{"formula": "amorphous Si49.5Al40.5Y10 oxide", "xc": "HSE", "remark": "a learned potential made the glass", "calculated bandgap with tail states [eV]": 5.75}
{"formula": "a-Si16.4La14.1Al8.6O48.7N12.2", "xc": "HSE", "remark": "a learned potential made the glass", "calculated bandgap with tail states [eV]": 4.58}